Simulation summary

At the hybrid DFT (HSE06) level, a Si dangling bond (backed by two O and one Si) with added S near the interface of SiO2 on Si(110) (1.4 Å into the amorphous SiO2 from interface 1) (remark: one site in one model; a lower structure may be missing; the passivant also bonds to other atoms; this method missed its lab check) shows a thermodynamic transition level ε(+1/-1) relative to the Si valence band maximum of 0.18 eV.